Q: What does PET-MAD-S 1.6 (machine-learned potential) give for Hf5ZrRh4Cu2 (I4/mmm)?
A: The polycrystalline shear modulus in the Voigt-Reuss-Hill approximation is 29.19 GPa, the Young's modulus (Voigt–Reuss–Hill average) is 81.92 GPa, the maximum zone-centre phonon frequency ω_max of the modelled cell is 173.5 cm⁻¹, the Hf3Rh2Cu–Zr3Rh2Cu mixing energy (P4/mmm endmembers as reference) is 4.929 meV per atom, the Poisson's ratio (Voigt–Reuss–Hill average) is 0.403 and the vL (polycrystal) is 3.836 km s⁻¹.

Task: estimate the N12 result for Cs2Mg2AsSb (P4mm).
Answer: conduction-band effective mass 0.15 m₀